Simulation summary

* Ag2MnI4 (P-42m): optPBE-vdW calculated widest gap near the Fermi level 1.532 eV, calculated gap between filled and empty levels 1.532 eV
* Zr4CuP (P4/mcc), neutral phosphorus-on-copper antisite defect, 24-atom cell, from the pure elements: MACE-MPA-0 (machine-learned potential) formation energy -3.26 eV
* HfTiCrIr (I4/mmm): WC density of states within about 0.4 eV of the Fermi level 0.803 states/eV per atom, spin polarisation near the Fermi level -29.81 %, largest spin moment on one atom 1.019 μB
* scandium monotelluride (P6_3/mmc), chlorine replacing tellurium (site 2 of 2), 1 in 16: GGA-PBEsol density of states within about 0.4 eV of the Fermi level 0.708 states/eV per atom
* SiGe4C3 (I-42m): PET-OMAD-S+D3(BJ) (machine-learned potential) shear modulus (Hill average) 105.4 GPa, Young's modulus (Hill average) 254.5 GPa, elastic constant C11 246.7 GPa, elastic constant C12 90.09 GPa, elastic constant C13 96.20 GPa, elastic constant C33 247.6 GPa
* Ga3Bi (P6_3/mmc), (10-10) face, 11.4 Å film: GGA-PBEsol (remark: doubtful) density of states within about 0.2 eV of the Fermi level 0.289 states/eV per atom
* zirconium (Fm-3m): r²SCAN lattice constant a 4.536 Å, density 6.493 g/cm³, mean distance to the nearest neighbour 3.207 Å, shortest distance between two atoms 3.207 Å; vs experiment: Zr (hcp, P63/mmc): density 6.51 g/cm³ (293 K)
* CaZnSbH (R-3m), (11-20) surface, 6.5 Å film: TM (remark: doubtful: it includes the strain energy of another functional's geometry) surface energy 0.63 J/m²